R3m InGaZnO4 with 11.1% of the Zn atoms replaced by La (1.4×10²¹ cm⁻³), crystal with Ga and Zn in separate layers, periodic array of neutral dopants, at the undoped r2SCAN lattice, no spin-orbit coupling
functional: LAK on r2SCAN geometries
remark: the same calculation in HSE06 missed its lab check
shift of the absorption onset to higher energy on filling the rigid bands of the undoped host with as many electrons: 1.323 eV
rigid-band electron optical effective mass of the undoped host at equal carrier density: 0.466 m₀
unscreened plasma frequency ħω_p (rigid-band model of the undoped host, same electron density): 2.01 eV

F-43m InSb host with selenium incorporated at 6.25% of the antimony lattice positions (9.0×10²⁰ cm⁻³), periodic array of neutral dopants, at the undoped r2SCAN+rVV10 lattice, no spin-orbit coupling
functional: r2SCAN
remark: the same calculation in HSE06 missed its lab check
shift of the absorption onset to higher energy on filling the rigid bands of the undoped host with as many electrons: 1.156 eV
rigid-band electron optical effective mass of the undoped host at equal carrier density: 0.205 m₀
unscreened plasma frequency ħω_p (rigid-band model of the undoped host, same electron density): 2.46 eV